Compound, Symmetry, Case, Theory, Remark, Quadrupole coupling eQVzz/h of ⁶⁷Zn [MHz], Net spin on the atom (in its Voronoi cell) [electrons]
wurtzite zinc monoxide, "P6_3mc, No. 186", "Ag on the Zn site adjacent to Na on the Zn site, charge -1, spin 1/2, about Cs symmetry, nucleus: Zn with 4 O at 1.92 to 1.98 Å, 3.11 Å from the atom with the most spin, mean of 2 alike", DD-PBE0 on HSE06 geometries, sensitive to the k-mesh, -11.1, 0.003